Computed values

* SiO2 on Si0.5Ge0.5(001) strained to Si, Si dangling bond (backed by two Si and one Ge, a model of the Pb1 centre) near the interface, 1.0 Å into the Si0.5Ge0.5 from interface 1, total charge -1, reaction: Si-H + H in a bond of the channel → bare Si + H2: HISS (remark: one path at one site in one model; the bonds that change differ from those named; the same calculation in HSE06 missed its lab check) energy of the initial state relative to the neutral dangling bond alone, H2 in the gas and an electron at the conduction edge of Si0.5Ge0.5 -0.21 eV, energy of the transition state relative to the neutral dangling bond alone, H2 in the gas and an electron at the conduction edge of Si0.5Ge0.5 1.24 eV